Simulation summary

Crystal & Symmetry & System & Functional & Remark & Result & lab value \\
\hline
hexagonal CsIF$_2$ & No. 194 & - & PBEsol & - & mean electronic relative permittivity 2.417; long-wavelength refractive index (mean over directions) 1.555; birefringence (extraordinary less ordinary index) 0.121 & - \\
monoclinic AlSb$_3$S$_2$Se$_4$ & No. 8 & - & PBEsol & doubtful & mean electronic relative permittivity 8.296; long-wavelength refractive index (mean over directions) 2.880 & - \\
tetragonal RbAg$_2$H$_2$F & No. 139 & - & r2SCAN & doubtful: two programs disagree under PBEsol & mean electronic relative permittivity 5.992; long-wavelength refractive index (mean over directions) 2.448 & - \\
monoclinic NaHgTe & No. 12 & - & PBEsol & doubtful & mean electronic relative permittivity 9.169; long-wavelength refractive index (mean over directions) 3.028 & - \\
monoclinic Al$_2$GaPO$_7$ & No. 8 & - & PBEsol & - & mean electronic relative permittivity 3.121; long-wavelength refractive index (mean over directions) 1.767 & - \\
monoclinic CsRbAuSb & No. 11 & in the CsRbAgSb lattice & r2SCAN & doubtful & mean electronic relative permittivity 6.399; long-wavelength refractive index (mean over directions) 2.530 & - \\
tetragonal Ag$_4$TiTe$_4$ & No. 121 & -4.5% biaxial strain in (110), no Poisson relaxation & PBEsol & doubtful & mean electronic relative permittivity 12.19; long-wavelength refractive index (mean over directions) 3.491 & - \\
monoclinic AlGa$_2$PO$_7$ & No. 8 & - & r2SCAN+D4 & - & mean electronic relative permittivity 3.052; long-wavelength refractive index (mean over directions) 1.747 & - \\
tetragonal Ca$_2$PtH$_4$ & No. 139 & - & r2SCAN & doubtful & mean electronic relative permittivity 15.65; long-wavelength refractive index (mean over directions) 3.957 & - \\
cubic KNaLiAlH$_6$ & No. 216 & - & PBEsol & - & mean electronic relative permittivity 3.741; long-wavelength refractive index (mean over directions) 1.934; birefringence (extraordinary less ordinary index) 0.000 & - \\
rhombohedral Al$_3$PO$_7$ & No. 160 & - & r2SCAN+D4 & - & mean electronic relative permittivity 2.775; long-wavelength refractive index (mean over directions) 1.666; birefringence (extraordinary less ordinary index) -0.010 & - \\
tetragonal AgSc$_2$AsSe$_2$ & No. 119 & in the AgGa$_2$AsSe$_2$ lattice & PBEsol & doubtful & mean electronic relative permittivity 8.704; long-wavelength refractive index (mean over directions) 2.950 & - \\
Li2Hg2TeSe & C2/m & - & r2SCAN & doubtful & mean electronic relative permittivity 7.792; long-wavelength refractive index (mean over directions) 2.792 & - \\
CuAlGaS3Br & Cm & - & PBEsol & doubtful & mean electronic relative permittivity 6.213; long-wavelength refractive index (mean over directions) 2.493 & - \\
orthorhombic ordered Ga$_{0.25}$Al$_{0.75}$Sb$_{0.25}$As$_{0.75}$ & No. 25 & - & r2SCAN+D4 & doubtful & mean electronic relative permittivity 9.512; long-wavelength refractive index (mean over directions) 3.084 & - \\
Y6WO12 & R-3 & +3% biaxial strain in the (11-20) plane & SG4 & - & mean electronic relative permittivity 4.538; long-wavelength refractive index (mean over directions) 2.130 & - \\
tetragonal Ga$_4$CO$_4$ & No. 82 & - & r2SCAN+D3(BJ) & - & mean electronic relative permittivity 4.088; long-wavelength refractive index (mean over directions) 2.022; birefringence (extraordinary less ordinary index) 0.043 & - \\
CaPbSO6 & P312 & - & LDA & - & mean electronic relative permittivity 4.328; long-wavelength refractive index (mean over directions) 2.080; birefringence (extraordinary less ordinary index) -0.390 & - \\
HgZn3Te4 & Cm & - & PBEsol & doubtful & mean electronic relative permittivity 10.12; long-wavelength refractive index (mean over directions) 3.181 & - \\
rhombohedral In$_2$S$_3$ & No. 148 & - & PBEsol & doubtful & mean electronic relative permittivity 8.750; long-wavelength refractive index (mean over directions) 2.958 & In2S3 (β, I41/amd): electronic permittivity 6.5 (300 K, n-type); In2S3 (γ, P-3m1): refractive index 2.84 (300 K, Sb-doped) \\
trigonal KAgPtF$_6$ & No. 149 & - & r2SCAN+D3(BJ)-ATM & - & mean electronic relative permittivity 2.346; long-wavelength refractive index (mean over directions) 1.532; birefringence (extraordinary less ordinary index) -0.137 & - \\
rhombohedral Ba$_3$P$_2$Se$_8$ & No. 166 & - & r2SCAN & doubtful & mean electronic relative permittivity 6.266; long-wavelength refractive index (mean over directions) 2.503 & - \\
rhombohedral CsIO$_3$ & No. 160 & - & AM05 & - & mean electronic relative permittivity 3.355; long-wavelength refractive index (mean over directions) 1.832; birefringence (extraordinary less ordinary index) -0.123 & - \\
orthorhombic SiO$_2$ & No. 72 & - & r2SCAN+D3(BJ)-ATM & - & mean electronic relative permittivity 2.372; long-wavelength refractive index (mean over directions) 1.540 & SiO2 (quartz): refractive index 1.544 (white light); SiO2 (α-quartz, P3121): electronic permittivity 2.4 \\
tetragonal SrCu$_2$SiS$_4$ & No. 121 & biaxially strained by +3.6% in the (001) plane & SOGGA & doubtful & mean electronic relative permittivity 7.406; long-wavelength refractive index (mean over directions) 2.721 & - \\
Ba2SrCl6 & P-62m & +3% shear strain between [1-100] and [0001] & EV93 & - & mean electronic relative permittivity 3.062; long-wavelength refractive index (mean over directions) 1.750 & - \\
monoclinic Ba$_2$CdB$_2$O$_6$ & No. 12 & +1% [010] uniaxial strain & N12 & - & mean electronic relative permittivity 3.425; long-wavelength refractive index (mean over directions) 1.851 & - \\
Na2BaSnO4 & I-42m & - & PBEsol & - & mean electronic relative permittivity 3.587; long-wavelength refractive index (mean over directions) 1.894; birefringence (extraordinary less ordinary index) 0.013 & - \\
tetragonal Cu$_2$CdCl$_4$ & No. 111 & - & PBEsol & doubtful & mean electronic relative permittivity 4.486; long-wavelength refractive index (mean over directions) 2.118 & - \\
orthorhombic LaYMo$_2$N$_6$ & No. 38 & biaxially strained by -1.5% in the (010) plane & PBEsol & doubtful & mean electronic relative permittivity 10.16; long-wavelength refractive index (mean over directions) 3.188 & - \\
orthorhombic Ba$_2$CaF$_6$ & No. 71 & - & PBEsol & - & mean electronic relative permittivity 2.410; long-wavelength refractive index (mean over directions) 1.553 & - \\
trigonal CsRbLiRhBr$_6$ & No. 156 & - & PBEsol & - & mean electronic relative permittivity 3.817; long-wavelength refractive index (mean over directions) 1.954 & - \\